DFT results

| Crystal | Case | Theory | Remark | Harmonic free energy of adsorption at 10 Pa (200 °C) [eV] | Harmonic free energy of adsorption at 10 Pa (300 °C) [eV] | Harmonic free energy of adsorption at 10 Pa (400 °C) [eV] |
|---|---|---|---|---|---|---|
| CH3CHO on the (110) surface of molybdenum | - | rev-vdW-DF2 | this method missed its lab check on binding energies | -0.81 | -0.54 | -0.27 |
| molecularly adsorbed cyclohexa-1,3-diene on ruthenium (0001) | chd: 1,3-cyclohexadiene | optB88-vdW//rev-vdW-DF2 | the same calculation in rev-vdW-DF2 missed its lab check on binding energies | -0.97 | -0.69 | -0.41 |